Crystal, Symmetry, System, Theory, Work function [eV], experiment
KPtGa₆, No. 123, (201) face, DFT-PBEsol, 3.53, -
Zr₈C₅O₄, No. 71, (310) face, DFT (r2SCAN), 2.63, -
TiMnSi2, Pbam, (010) surface, DFT (r2SCAN), 3.83, -
TaTe, No. 129, (001) face, r2SCAN+rVV10, 3.79, -
C49-TiSi₂, -, (131) face, DFT-PBEsol, 4.48, TiSi2 (Fddd): work function 3.95 eV
Hf3TaVSi3N, P-31m, (10-10) surface, DFT (r2SCAN), 4.71, -
Sc4Ru7As6, Im-3m, (211) surface, DFT (r2SCAN), 4.12, -
SmPd₂Pb, No. 225, (210) face, DFT (r2SCAN), 3.52, -
half-Heusler HfRuSb, -, (110) face, DFT (r2SCAN), 4.06, -
Hf5Hg2B8, P-3m1, (0001) surface, DFT (r2SCAN), 4.66, -
La6Rh5, P-31c, (11-20) surface, DFT (r2SCAN), 2.18, -
VMo₂N₅, No. 63, (001) face, r2SCAN+rVV10, 4.90, -
C14 CeOs2, P63/mmc, (10-10) surface, DFT (r2SCAN), 3.01, -
Ta₂NbRe₂, No. 139, (001) face, DFT (r2SCAN), 4.24, -
HfZn₂Al, No. 123, (221) face, DFT (r2SCAN), 4.18, -
Mg₂Ag₃Ga, No. 65, (201̄) face, DFT (r2SCAN), 4.24, -
TiAl2Si, I4/mmm, (111) surface, DFT (r2SCAN), 4.20, -
ZrP₂, No. 62, (210) face, DFT (r2SCAN), 4.12, -
TaPt₂, No. 63, (010) face, DFT (r2SCAN), 4.98, -
TiAl4C4, P-3m1, (0001) surface, DFT (r2SCAN), 3.98, -
Lu₄TaC₄, No. 12, (112̄) face, DFT (r2SCAN), 3.30, -
β-Ta, No. 136, (201) face, DFT (r2SCAN), 3.95, Ta (Im-3m): work function 4.19 eV (thermionic)
kagome CoSn, -, (0001) face, DFT (r2SCAN), 4.57, -
SrNdCu₄, No. 12, (001) face, DFT (r2SCAN), 2.80, -
ScV2C2, R-3m, (10-14) surface, DFT (r2SCAN), 4.02, -
TaSiS, No. 129, (001) face, DFT (r2SCAN), 4.61, -
PdZr₂N₃, No. 11, (102̄) face, DFT (r2SCAN), 4.56, -
NdSiC₆, No. 191, (0001) face, r2SCAN+rVV10, 3.27, -
Au, No. 229, (110) face, DFT (r2SCAN), 5.10, "Au (fcc, Fm-3m): work function 5.2 eV (single crystal, (110) face)"
Nd₂Ni₂In, No. 141, "(112) face, nonmagnetic calculation", DFT (r2SCAN), 3.40, -
Sc₄NbC₄, No. 12, (112̄) face, DFT (r2SCAN), 3.51, -
Rb₂Na, No. 194, (213̄0) face, r2SCAN+rVV10, 2.11, -